DFT results

When NbTiS₄ (space group P2/m, monoclinic) is calculated with the RPA on formation and cohesion (on PBEsol's orbitals) (remark: from hcp Ti), the formation energy by the RPA is -1.24 eV per atom.